Simulation summary

Compound  Case  Functional  Remark  Result
the reaction SiBr2I2* → SiBrI2* + Br* on Si-terminated tetragonal MoSi2(112)  -  harmonic transition-state theory on rev-vdW-DF2  this method missed its lab check on barriers; an adsorbate has partly split; the barrier may be far too high, as the path may not begin at the reactant's lowest pose; the saddle is mainly another motion than the bond's breaking  log10 k_f(200 °C) in s⁻¹ -2.2; log10 k_f(300 °C) in s⁻¹ 0.3; log10 k_f(400 °C) in s⁻¹ 2.1
CH2C(C)CH* → CH2CCH* + C* on Ru(10-11)  -  harmonic transition-state theory on rev-vdW-DF2  this method missed its lab check on barriers  log10 k_f(200 °C) in s⁻¹ 1.2; log10 k_f(300 °C) in s⁻¹ 3.3; log10 k_f(400 °C) in s⁻¹ 4.8; log10 of the reverse reaction rate per site in s⁻¹ at unit coverages and 300 °C -4.1
*CH2N → *HCN + *H over Mo(321)  -  harmonic transition-state theory on optB88-vdW//rev-vdW-DF2  the same calculation in rev-vdW-DF2 missed its lab check on barriers  log10 k_f(200 °C) in s⁻¹ 7.1; log10 k_f(300 °C) in s⁻¹ 8.2; log10 k_f(400 °C) in s⁻¹ 9.0; log10 of the reverse reaction rate per site in s⁻¹ at unit coverages and 300 °C 3.6
elementary step Al(CH3)ClF* + * → Al(CH3)Cl* + F* on RuAl(100) with Al termination  -  harmonic transition-state theory on RPBE//rev-vdW-DF2  -  log10 k_f(200 °C) in s⁻¹ 3.9; log10 k_f(300 °C) in s⁻¹ 5.6; log10 k_f(400 °C) in s⁻¹ 6.7; log10 of the reverse reaction rate per site in s⁻¹ at unit coverages and 300 °C 9.6; log10 of the probability of reaction per surface impingement from the gas at 300 °C -0.1
Ir–CH2CHCHCH2 bond cleavage in adsorbed Ir(CH2CHCHCH2), giving Ir* + CH2CHCHCH2*, on Ir(111)  -  harmonic transition-state theory on r²SCAN+rVV10//rev-vdW-DF2  the same calculation in rev-vdW-DF2 missed its lab check on barriers  log10 k_f(200 °C) in s⁻¹ 0.8; log10 k_f(300 °C) in s⁻¹ 2.6; log10 k_f(400 °C) in s⁻¹ 3.9; log10 of the reverse reaction rate per site in s⁻¹ at unit coverages and 300 °C 7.5
the reaction Ti(N(CH3)2)2Cl2* + AlCl2* → Ti(N(CH3)2)2Cl* + AlCl3* on Al-terminated Al3Ti(110)  -  harmonic transition-state theory on rev-vdW-DF2  this method missed its lab check on barriers  common logarithm of the rate constant of the forward reaction in s⁻¹ per site, at 200 °C and unit coverages 7.6; common logarithm of the rate constant of the forward reaction in s⁻¹ per site, at 300 °C and unit coverages 8.5; common logarithm of the rate constant of the forward reaction in s⁻¹ per site, at 400 °C and unit coverages 9.1; log10 of the reverse reaction rate per site in s⁻¹ at unit coverages and 300 °C 6.7
the reaction CCCCC* → CCCC* + C* on Si-terminated IrSi(011) (axes b < a < c)  -  harmonic transition-state theory on r²SCAN+rVV10//rev-vdW-DF2  the same calculation in rev-vdW-DF2 missed its lab check on barriers  log10 k_f(200 °C) in s⁻¹ -5.3; log10 k_f(300 °C) in s⁻¹ -2.0; log10 k_f(400 °C) in s⁻¹ 0.3; log10 of the reverse reaction rate per site in s⁻¹ at unit coverages and 300 °C 5.0
dissociation of adsorbed cyclo[CH2CH2CH2CH2CH2] into cyclo[CH2CH2CH2CH2CH]* and H* on Co/Si-terminated CoSi(100)  -  harmonic transition-state theory on RPBE//rev-vdW-DF2  the reactant is unbound in this method, so this means little  log10 k_f(200 °C) in s⁻¹ 3.9; log10 k_f(300 °C) in s⁻¹ 5.4; log10 k_f(400 °C) in s⁻¹ 6.4
reaction SiN(CH3)2* → N(CH3)2* + Si* on Si-terminated MnP-type RhSi(011) (axes b < a < c)  -  harmonic transition-state theory on RPBE//rev-vdW-DF2  -  log10 k_f(200 °C) in s⁻¹ 13.0; log10 k_f(300 °C) in s⁻¹ 13.1; log10 k_f(400 °C) in s⁻¹ 13.1; log10 of the reverse reaction rate per site in s⁻¹ at unit coverages and 300 °C 8.2
SiCl2I* → SiCl2* + I* step on the Ni-terminated δ-Ni2Si(100) slab (axes b < a < c)  -  harmonic transition-state theory on r²SCAN+rVV10//rev-vdW-DF2  the same calculation in rev-vdW-DF2 missed its lab check on barriers; a bond is so stretched that an adsorbate may be little more than its pieces  log10 k_f(200 °C) in s⁻¹ 9.9; log10 k_f(300 °C) in s⁻¹ 10.4; log10 k_f(400 °C) in s⁻¹ 10.8
*CoO(CH2CHCH2) → *Co(CH2CHCH2) + *O over Co(0001)  -  harmonic transition-state theory on rev-vdW-DF2  this method missed its lab check on barriers  log10 k_f(200 °C) in s⁻¹ 8.7; log10 k_f(300 °C) in s⁻¹ 9.4; log10 k_f(400 °C) in s⁻¹ 9.9; log10 of the reverse reaction rate per site in s⁻¹ at unit coverages and 300 °C 11.0
BN(C(CH3)(NCH3))(CH3)* → Me-amd* + B* on Ni(111)  Me-amd: N,N'-dimethylacetamidinate  harmonic transition-state theory on RPBE//rev-vdW-DF2  -  log10 k_f(200 °C) in s⁻¹ -8.8; log10 k_f(300 °C) in s⁻¹ -5.0; log10 k_f(400 °C) in s⁻¹ -2.4; log10 of the reverse reaction rate per site in s⁻¹ at unit coverages and 300 °C 9.7
I loss from SiFI* to give SiF* and I* on Si-terminated C49-TiSi2(021) (a axis shortest, b axis longest)  -  harmonic transition-state theory on optB88-vdW//rev-vdW-DF2  the same calculation in rev-vdW-DF2 missed its lab check on barriers; the saddle has no imaginary mode on a rigid slab; the surface itself rearranges; the barrier may be too low, as DFT didn't follow the whole path  log10 k_f(200 °C) in s⁻¹ 11.4; log10 k_f(300 °C) in s⁻¹ 11.6; log10 k_f(400 °C) in s⁻¹ 11.8; log10 of the reverse reaction rate per site in s⁻¹ at unit coverages and 300 °C 5.9
the reaction Cu(CH3NC(CH3)NCH2)* → Cu* + CH3NC(CH3)NCH2* on Al-terminated θ-CuAl2(001)  -  harmonic transition-state theory on optB88-vdW//rev-vdW-DF2  the same calculation in rev-vdW-DF2 missed its lab check on barriers; no saddle, as the path falls straight to the products  log10 k_f(200 °C) in s⁻¹ 10.9; log10 k_f(300 °C) in s⁻¹ 11.1; log10 k_f(400 °C) in s⁻¹ 11.2
elementary step CH3N* + * → CH2N* + H* on CoSi2(111) with Si termination  -  harmonic transition-state theory on r²SCAN+rVV10//rev-vdW-DF2  the same calculation in rev-vdW-DF2 missed its lab check on barriers  log10 k_f(200 °C) in s⁻¹ 6.6; log10 k_f(300 °C) in s⁻¹ 7.5; log10 k_f(400 °C) in s⁻¹ 8.2; log10 of the reverse reaction rate per site in s⁻¹ at unit coverages and 300 °C 4.6
fragmentation of adsorbed Ta(C2H5)I4 into TaI4 and C2H5 adspecies on Al-terminated Al3Ta(110)  -  harmonic transition-state theory on optB88-vdW//rev-vdW-DF2  the same calculation in rev-vdW-DF2 missed its lab check on barriers  log10 k_f(200 °C) in s⁻¹ 9.8; log10 k_f(300 °C) in s⁻¹ 10.3; log10 k_f(400 °C) in s⁻¹ 10.7; log10 of the reverse reaction rate per site in s⁻¹ at unit coverages and 300 °C 0.0
CH3CHCHC(ads) → CH3CCHC(ads) + H(ads) on IrAl(110) with mixed Al/Ir termination  -  harmonic transition-state theory on r²SCAN+rVV10//rev-vdW-DF2  the same calculation in rev-vdW-DF2 missed its lab check on barriers  log10 k_f(200 °C) in s⁻¹ 4.2; log10 k_f(300 °C) in s⁻¹ 5.8; log10 k_f(400 °C) in s⁻¹ 6.9; log10 of the reverse reaction rate per site in s⁻¹ at unit coverages and 300 °C 3.3
*SiF2 → *SiF + *F over W(110)  -  harmonic transition-state theory on r²SCAN+rVV10//rev-vdW-DF2  the same calculation in rev-vdW-DF2 missed its lab check on barriers  log10 k_f(200 °C) in s⁻¹ 10.4; log10 k_f(300 °C) in s⁻¹ 10.8; log10 k_f(400 °C) in s⁻¹ 11.1; log10 of the reverse reaction rate per site in s⁻¹ at unit coverages and 300 °C 6.5; log10 of the probability of reaction per surface impingement from the gas at 300 °C 0.0
splitting of adsorbed SiF into fluorine and silicon adatoms on the PtSi(011) face terminated by its silicon layer (axes chosen so that b < a < c)  -  harmonic transition-state theory on r²SCAN+rVV10//rev-vdW-DF2  the same calculation in rev-vdW-DF2 missed its lab check on barriers  log10 k_f(200 °C) in s⁻¹ 3.3; log10 k_f(300 °C) in s⁻¹ 4.9; log10 k_f(400 °C) in s⁻¹ 6.1; log10 of the reverse reaction rate per site in s⁻¹ at unit coverages and 300 °C 0.4
breakdown of Ti(NH2)Br already adsorbed on N/Ti-terminated TiN(100) into TiBr* and NH2*  -  harmonic transition-state theory on optB88-vdW//rev-vdW-DF2  the same calculation in rev-vdW-DF2 missed its lab check on barriers  log10 k_f(200 °C) in s⁻¹ -7.2; log10 k_f(300 °C) in s⁻¹ -3.7; log10 k_f(400 °C) in s⁻¹ -1.2; log10 of the reverse reaction rate per site in s⁻¹ at unit coverages and 300 °C 11.8
elementary step SiCl2CH3* + * → SiClCH3* + Cl* on NiSi2(111) with Si termination  -  harmonic transition-state theory on optB88-vdW//rev-vdW-DF2  the same calculation in rev-vdW-DF2 missed its lab check on barriers  log10 k_f(200 °C) in s⁻¹ 2.4; log10 k_f(300 °C) in s⁻¹ 4.2; log10 k_f(400 °C) in s⁻¹ 5.4; log10 of the reverse reaction rate per site in s⁻¹ at unit coverages and 300 °C 5.2
*CFC(O)O → *CC(O)O + *F over Rh(211)  -  harmonic transition-state theory on RPBE//rev-vdW-DF2  -  log10 k_f(200 °C) in s⁻¹ 8.2; log10 k_f(300 °C) in s⁻¹ 9.1; log10 k_f(400 °C) in s⁻¹ 9.8; log10 of the reverse reaction rate per site in s⁻¹ at unit coverages and 300 °C -2.4
elementary step SiHI* + * → SiH* + I* on NbSi2(10-12) with Si termination  -  harmonic transition-state theory on RPBE//rev-vdW-DF2  the saddle is mainly another motion than the bond's breaking  log10 k_f(200 °C) in s⁻¹ 6.1; log10 k_f(300 °C) in s⁻¹ 7.3; log10 k_f(400 °C) in s⁻¹ 8.1; log10 of the reverse reaction rate per site in s⁻¹ at unit coverages and 300 °C 2.1
fragmentation of adsorbed SiI2CH3 into CH3 and SiI2 adspecies on Si-terminated Mo3Si(110)  -  harmonic transition-state theory on r²SCAN+rVV10//rev-vdW-DF2  the same calculation in rev-vdW-DF2 missed its lab check on barriers  log10 k_f(200 °C) in s⁻¹ -3.3; log10 k_f(300 °C) in s⁻¹ -0.5; log10 k_f(400 °C) in s⁻¹ 1.5; log10 of the reverse reaction rate per site in s⁻¹ at unit coverages and 300 °C 2.8
AlCl2F(ads) → AlClF(ads) + Cl(ads) on NiAl(110) with mixed Al/Ni termination  -  harmonic transition-state theory on RPBE//rev-vdW-DF2  -  log10 k_f(200 °C) in s⁻¹ 8.6; log10 k_f(300 °C) in s⁻¹ 9.4; log10 k_f(400 °C) in s⁻¹ 9.9; log10 of the reverse reaction rate per site in s⁻¹ at unit coverages and 300 °C 12.2; log10 of the probability of reaction per surface impingement from the gas at 300 °C -0.2
the reaction Rh(cyclo[CCHCHCHCH])(C2H4)2* → Rh(C2H4)2* + cyclo[CCHCHCHCH]* on Al/Rh-terminated RhAl(110)  -  harmonic transition-state theory on optB88-vdW//rev-vdW-DF2  the same calculation in rev-vdW-DF2 missed its lab check on barriers  log10 k_f(200 °C) in s⁻¹ 8.7; log10 k_f(300 °C) in s⁻¹ 9.5; log10 k_f(400 °C) in s⁻¹ 10.0; log10 of the reverse reaction rate per site in s⁻¹ at unit coverages and 300 °C 8.3
dissociation of adsorbed SiN into adsorbed N and Si on the Ni/Si-terminated NiSi(111) surface  -  harmonic transition-state theory on r²SCAN+rVV10//rev-vdW-DF2  the same calculation in rev-vdW-DF2 missed its lab check on barriers  log10 k_f(200 °C) in s⁻¹ 3.7; log10 k_f(300 °C) in s⁻¹ 5.3; log10 k_f(400 °C) in s⁻¹ 6.5
the reaction CH3N(CH2)CHC(CH2)O* + O* → CH2N(CH2)CHC(CH2)O* + OH* on Cu(111)  -  harmonic transition-state theory on rev-vdW-DF2  this method missed its lab check on barriers  common logarithm of the rate constant of the forward reaction in s⁻¹ per site, at 200 °C and unit coverages 8.0; common logarithm of the rate constant of the forward reaction in s⁻¹ per site, at 300 °C and unit coverages 8.8; common logarithm of the rate constant of the forward reaction in s⁻¹ per site, at 400 °C and unit coverages 9.3; log10 of the reverse reaction rate per site in s⁻¹ at unit coverages and 300 °C 9.1
SiFI* → SiF* + I* step on ruthenium/silicon-terminated CsCl-type RuSi(110)  -  harmonic transition-state theory on RPBE//rev-vdW-DF2  -  log10 k_f(200 °C) in s⁻¹ 10.8; log10 k_f(300 °C) in s⁻¹ 11.1; log10 k_f(400 °C) in s⁻¹ 11.3; log10 of the reverse reaction rate per site in s⁻¹ at unit coverages and 300 °C 9.1
reaction Co(CH3CH(CH2)CH3)(tmeda)Cl* + H* → Co(tmeda)Cl* + CH3CH(CH3)CH3* on Al/Co-terminated CoAl(110)  tmeda: tetramethylethylenediamine  harmonic transition-state theory on r²SCAN+rVV10//rev-vdW-DF2  the same calculation in rev-vdW-DF2 missed its lab check on barriers; a bond is so stretched that an adsorbate may be little more than its pieces; the energy of spin polarization is rev-vdW-DF2's; may be too high, as its change with spin is borrowed; the barrier may be far too high, as the path may not begin at the reactant's lowest pose; the path may not begin at the reactant's pose; the slab's lower magnetic state isn't used; further bonds break past the saddle  common logarithm of the rate constant of the forward reaction in s⁻¹ per site, at 200 °C and unit coverages -0.7; common logarithm of the rate constant of the forward reaction in s⁻¹ per site, at 300 °C and unit coverages 1.7; common logarithm of the rate constant of the forward reaction in s⁻¹ per site, at 400 °C and unit coverages 3.4
elementary step SiCl2* + * → SiCl* + Cl* on TaSi2(10-12) with Si termination  -  harmonic transition-state theory on RPBE//rev-vdW-DF2  the saddle is mainly another motion than the bond's breaking  log10 k_f(200 °C) in s⁻¹ 9.0; log10 k_f(300 °C) in s⁻¹ 9.5; log10 k_f(400 °C) in s⁻¹ 9.9; log10 of the reverse reaction rate per site in s⁻¹ at unit coverages and 300 °C 5.4; log10 of the probability of reaction per surface impingement from the gas at 300 °C 0.0
reaction TiBr* + H* → Ti* + HBr* on Si-terminated TiSi(210) (axes b < c < a)  -  harmonic transition-state theory on optB88-vdW//rev-vdW-DF2  the same calculation in rev-vdW-DF2 missed its lab check on barriers; no saddle, and the path may rise further  common logarithm of the rate constant of the forward reaction in s⁻¹ per site, at 200 °C and unit coverages -11.9; common logarithm of the rate constant of the forward reaction in s⁻¹ per site, at 300 °C and unit coverages -7.3; common logarithm of the rate constant of the forward reaction in s⁻¹ per site, at 400 °C and unit coverages -4.0; log10 of the reverse reaction rate per site in s⁻¹ at unit coverages and 300 °C 12.4